{"compound": "a-InGaZnO (In:Ga:Zn = 1:1:2)", "system": "O atom (bonded to 1 Ga and 2 Zn at 1.86 to 2.06 Å), quenched structure 3, no defects", "method": "LAK on r²SCAN geometries", "remark": "such values missed their lab check; a learned potential made the glass", "C_Q(¹⁷O) [MHz]": 3.43}
{"compound": "Cl transfer from TiCpCl3* to Al(CH3)2Cl* giving TiCpCl2* and Al(CH3)2Cl2* on Al-terminated γ-TiAl(110)", "method": "harmonic transition-state theory on r²SCAN+rVV10//rev-vdW-DF2", "remark": "the same calculation in rev-vdW-DF2 missed its lab check on barriers; the energy of spin polarization is rev-vdW-DF2's; the program warned about an electronic state; a lower minimum lies just before the saddle; only an estimate, as no saddle converged; the slab's lower magnetic state isn't used; further bonds break past the saddle", "log10 of the forward rate constant in s⁻¹ at 200 °C, per site at unit coverages": 9.8, "log10 of the forward rate constant in s⁻¹ at 300 °C, per site at unit coverages": 10.0, "log10 of the forward rate constant in s⁻¹ at 400 °C, per site at unit coverages": 10.2}
{"compound": "gaseous IMe", "system": "name: 1,3-dimethylimidazol-2-ylidene", "method": "ωB97M-V//ωB97X-D3(BJ)", "C 2p AO contribution to the ionized MO (vertical ionization) [%]": 64, "C 2s AO contribution to the ionized MO (vertical ionization) [%]": 29, "r.m.s. radius of the orbital that loses an electron on vertical ionisation [Å]": 1.3}
{"compound": "amorphous InGaZnO4 (cooled at 3 K/ps)", "system": "O atom (bonded to 2 Ga and 1 Zn at 1.81 to 1.95 Å), defect-free, quenched sample 4", "method": "r²SCAN with semicore states", "remark": "such values missed their lab check; a learned potential made the glass", "C_Q(¹⁷O) [MHz]": 4.94}
{"compound": "anatase-based superlattice with TiO2 and SnO2 layers parallel to the (001) plane", "system": "2 and 2 cation planes in turn, stress-free, space group Pmma, the ideal anatase cell's axes a ≤ b, single domain at 0 K and fixed strain", "method": "LDA", "remark": "the same calculation in r2SCAN+rVV10 missed its lab check", "k value normal to the layers between fields of ±1 MV/cm": 13.5, "out-of-plane ΔP at E = 1 MV/cm [μC cm⁻²]": 1.10, "energy stored per unit volume at 1 MV/cm along the layer normal [J/cm³]": 0.55}
{"compound": "bare wurtzite ZnO(10-10)", "system": "reaction Zn(HCOO)* + HCOOH(g) → Zn(HCOO)2* + H* (on O) at a top Zn atom (originally bonded to 3 O), 1.34 nm² cell", "method": "r²SCAN+rVV10", "remark": "not checked against measurements; a state may be metastable", "reaction energy ΔE for taking up the ligand [eV]": -1.73}
{"compound": "an isolated pair of neutral F and Cl atoms", "system": "lowest electronic state found, the interaction energy over the bare nuclei's repulsion", "method": "scalar-relativistic r²SCAN", "remark": "not checked against measurements", "screening function Φ(R = 0.1 Å)": 0.514, "screening function Φ(R = 0.125 Å)": 0.451, "screening function Φ(R = 0.15 Å)": 0.400, "screening function Φ(R = 0.2 Å)": 0.316, "screening function Φ(R = 0.25 Å)": 0.249, "screening function Φ(R = 0.3 Å)": 0.197}
{"compound": "anatase TiO2 with 4 interstitial H and 1 Ti vacancy in 16 formula units", "system": "lowest arrangement found, stress-free, space group P-4, the ideal anatase cell's axes a ≤ b", "method": "r²SCAN+rVV10", "remark": "this method missed its lab check", "soft-mode frequency (E ∥ a) [cm-1]": 232, "soft phonon frequency for polarization along b [cm-1]": 232, "soft-mode frequency along the c axis [cm-1]": 338, "soft-mode share of the a-axis lattice permittivity": 0.17, "fractional soft-mode contribution to ε_ion along b": 0.17, "proportion of the ionic dielectric response along c arising from the soft phonon": 0.66}
{"compound": "diarsenic triselenide", "space_group": "C2/m, no. 12", "system": "Ru interstitial (Ru_{i}), optimal growth conditions for doping, Ru at -1.42 eV on a chemical-potential scale where the pure element is 0", "method": "r²SCAN+rVV10 with HSE06 band edges", "remark": "a lower state may be missing; the defect may not keep this charge in a larger cell; not checked against measurements", "ΔEf(q = +4) with the Fermi energy at the VBM [eV]": 1.28}
{"compound": "gas-phase dissociative electron attachment e⁻ + SeH(iPr) → Se(iPr)⁻ + H", "method": "B2GP-PLYP-D3(BJ)//ωB97X-D3(BJ)", "remark": "not checked against measurements", "0 K thermochemical threshold energy [eV]": 1.32}
{"compound": "indium monoantimonide", "space_group": "F-43m, no. 216", "system": "shear displacement of 1/6[11-2] across the (111) slip plane, glide set, ε∥ = −2% (biaxial, in the slip plane, tension positive)", "method": "HSE06 on r²SCAN geometries", "remark": "not checked against measurements; the cell has little or no gap", "unstable SFE with out-of-plane relaxation only [mJ/m²]": 991, "generalized stacking fault energy (GSFE) at the end of the slip path, relaxed only normal to the fault plane [mJ/m²]": 30.0}
{"compound": "interfacial Ge at coincident Mo(001)/TiN(001)", "system": "areal solute density 1/0.79 nm⁻², commensurate 8:9 surface cells, θ = 45°, ε(TiN) = -0.7%, -0.7%", "method": "r²SCAN", "remark": "not checked against measurements; an idealized interface, with no sites tried inside the TiN", "ΔE_seg^s, bulk Mo substitutional site → Mo fracture surface (negative if segregation is favored) [eV]": -2.55}